DFT results

We ran r2SCAN on a neutral Sb-on-P antisite (next to 6 Ti) in ZrTi3Sb2P2 (P3m1) (32-atom cell) and found that its average outward relaxation of the first-neighbor shell around the defect is 0.198 Å and its max. displacement of host atoms is 0.204 Å.

When monoclinic Ba3Sc2Bi4 (C2/m) is calculated with HSE06, the enthalpy of formation is -1.0 eV/atom.

We ran r2SCAN on ScCu2Si (Cmcm) and found that its mean atomic volume is 14 Å³ per atom.

We ran rev-vdW-DF2 on the neutral Te vacancy (V_Te) in trigonal Sn2S3Te (P3m1) (24-atom cell, from the pure elements) and found that its E_form is 0.2 eV.

When the (10-10) surface of Ru2Ir2CuAl3 (R-3m) (6.1 Å film) is calculated with SOGGA (remark: doubtful: it includes the strain energy of another functional's geometry), the E_surf is 3.0 J/m^2.

We ran PBEsol on CsK2InBr4 (I4/mmm) and found that its enthalpy of formation is -1.6 eV/atom.

We ran PBEsol on orthorhombic CaY2Au2CuIn3 (Amm2) and found that its electronic density of states near the Fermi level (within about 0.2 eV) is 0.398 states/eV per atom.

We ran HSE06 on In6AlGa3P10 (C2) and found that its formation energy referenced to the I-4m2 phases of In3Ga2P5 and In3Al2P5 is 0.563 meV/atom.

When tetragonal Sn4GeTe5 (I4) is calculated with HSEsol, the theoretical direct gap E_g,dir is 0.720 eV.

When the (001) surface of SrCaAg (C2/m) (21.7 Å film) is calculated with r²SCAN+SOC, the work function Φ is 2.8 eV.

When rhombohedral VCd3Ga3 (R-3m) is calculated with r2SCAN, the density ρ is 7.555 g/cm³, the average nearest-neighbor distance is 2.762 Å, the lattice parameter along the a axis is 5.524 Å, the length of lattice vector c is 14.91 Å and the average bond length from Cd to its 10 closest atoms is 2.876 Å.

We ran SevenNet-l3i5 (machine-learned potential) on tetragonal La2Cu2Ga (P4/mbm) and found that its mean atomic volume is 23 Å³ per atom.